Ru3Ti2Al (P-3m1) by PET-OMat-S (machine-learned potential) → ΔHf -0.8 eV per atom
Ca2InN (P2_1/m), S replacing N, 1 in 8 by optB86b-vdW → DOS within ~0.4 eV of EF 0.258 states/eV per atom
HfSn2S5Se (Cm), sheet, 1 layer by HSE06@PBE → calculated smallest direct gap 2.086 eV
K2PdC2 (P-3m1), (11-20) surface, 5.2 Å film by PBE → VBM depth below vacuum 1.7 eV
CoNi2PdGe2Si2 (Pm) by PBE → DOS within ~0.4 eV of EF 0.344 states/eV per atom, ΔH_mix relative to CoNi3Ge2Si2 (Pm) and CoPd3Ge2Si2 (Pm) 14.23 meV atom⁻¹
L10 NiFe (P4/mmm), (101) surface, 10.3 Å film by LDA → work function Φ 5.0 eV
HfZrSi2O8 (I-4m2), neutral Si vacancy (site 1 of 2), 36-atom cell by PBE → average outward displacement of the defect's nearest neighbors 0.076 Å, max. displacement of host atoms 0.106 Å
TiNbSiGe (Cm), (010) surface, 7.2 Å film by r2SCAN → work function Φ 4.2 eV
GeBi2Sb2Te7 (P3m1), Br replacing Te (site 5 of 7), 1 in 21 by r2SCAN+rVV10 (remark: doubtful: it includes the strain energy of another functional's geometry) → energy of substitution -0.3 eV
Sb2SSeTe (R3m), sheet, 2 layers by PBE+D3 (remark: doubtful) → E_vac − E_CBM 4.5 eV
BiSbTe3 (R3m), sheet, 2 layers by PBE+D3 (remark: doubtful) → E_vac − E_CBM 4.5 eV
ordered In0.5Al1.5O3 (R3), N replacing O (4-fold site), 8.33% N by mBJ → total spin magnetic moment of the cell 1 μ_B, highest spin moment of any atom 0.580 μ_B
GeBi2Te4 (R3m) by vdW-DF-C09 → hole effective mass mh* harmonically averaged over directions 0.185 m0
ordered Ba0.5Sr0.5Hf0.5Zr0.5O3 (Pmmm) by PBEsol → average nearest-neighbor distance around Zr (CN = 6) 2.075 Å
Cd2STe (P3m1), neutral H interstitial, 36-atom cell, from the pure elements by PET-MAD-S 1.6 (machine-learned potential) → ΔEf 1.0 eV
Ni4InSb (P-6m2), (11-20) surface, 8.4 Å film by PBE → DOS within ~0.2 eV of EF 0.706 states/eV per atom
ordered SnGe0.5Si1.5N4 (R3m) by GLLB-SC → CBM effective mass 0.24 m0
Ga3AlAs2Sb2 (P3m1), neutral Ga vacancy (next to 1 As and 3 Sb), 32-atom cell, from the pure elements by LDA → ΔEf 1.9 eV
MnGa2Se4 (I-42m), neutral Ga-on-Mn antisite, 28-atom cell, from the pure elements by PBE → ΔEf 0.2 eV
ordered NbAs0.5P0.5 (Imm2), (010) surface, 5.1 Å film by PBE → DOS within ~0.2 eV of EF 0.880 states/eV per atom
PaSO (F-43m), (110) surface, 4.2 Å film by MACE-MPA-0 (machine-learned potential) → surface energy γ -0.3 J m-2
technetium (Tc), (0001) film, about 9 Å thick by LDA → DOS within ~0.2 eV of EF 0.727 states/eV per atom
AlBNP (P-6m2), under +1.5% of biaxial strain in the (0001) plane (on the ordered crystal's own axes) by PBE+D3(BJ) → lattice parameter along the a axis 3.208 Å, c 6.447 Å
ordered Ge1.5Si1.5N4 (R3), B replacing Si, 1 in 6 by PBEsol → energy of substitution 2.7 eV
carbon (C), As on a lattice site in a sheet, 1 in 32 by PBEsol → lattice parameter along the a axis 2.471 Å, distance between the outermost atomic planes 1.622 Å, ⟨d⟩ from the doped site to its 3 NNs 1.893 Å, per-atom area change ΔA/A0 0.946 %
WMoCSi (P3m1), neutral Si vacancy, 36-atom cell by PBEsol → average outward displacement of the defect's nearest neighbors -0.003 Å, max. displacement of host atoms 0.112 Å
NiAs-type RhBi (P6_3/mmc), (10-10) surface, 10.9 Å film by PBE → surface energy γ 0.7 J m-2
IrV, (110) film, about 8 Å thick, with Pt for the outermost Ir by LDA → DOS within ~0.2 eV of EF 1.354 states/eV per atom, highest spin moment of any atom 0.000 μ_B
NbMo (Cmmm), (100) surface, 8.1 Å film by WC (remark: doubtful: it includes the strain energy of another functional's geometry) → surface energy γ 3.2 J m-2
Hf3InN4 (Pm-3m) by PBEsol → lattice parameter along the a axis 4.561 Å
silica (SiO2), (0001) film, about 7 Å thick, with S for the outermost O by PBE → mean nearest-neighbour (NN) spacing 1.687 Å, distance between the outermost atomic planes 8.172 Å, minimum distance d_min from a substitution site to any atom in the rest of the slab 1.944 Å
VMn7N2 (P4/mmm) by LDA (remark: doubtful) → lattice parameter along the a axis 5.144 Å, c 3.738 Å, crystal density 7.783 g/cm³, mean nearest-neighbour (NN) spacing 1.972 Å, average nearest-neighbor distance around N (CN = 6) 1.835 Å